{"compound": "amorphous HfO2 sandwiched between W(110) electrodes with 6.2 additional O atoms/nm²", "system": "W atom (bonded to 1 H at 1.89 Å, 1 O at 2.33 Å and 6 W at 2.67 to 3.22 Å; bonded to the added H; in the electrode's outer plane) at H on O's site (1.3 Å outside the electrode's outer plane) in a stack", "method": "r²SCAN ΔSCF", "remark": "atoms' shifts narrowly missed their lab check; one small model of the interface; the stack has a lower, rebuilt form", "core-level W 4f binding-energy shift (relative to the same atom without the defect) [eV]": -0.25}
{"compound": "2H-WS2", "system": "C atom occupying a S lattice site next to a Mo atom occupying a W lattice site (C(S)–Mo(W)), 2H polytype, at the measured lattice, charge 0, atom: W with 1 C at 2.02 Å and 5 S at 2.41 to 2.43 Å, 2.0 Å from the defect", "method": "HSE06 ΔSCF on r²SCAN geometries", "remark": "such values missed their lab check, which had only other elements", "core-level W 4f binding-energy shift (relative to the perfect crystal) [eV]": -0.17}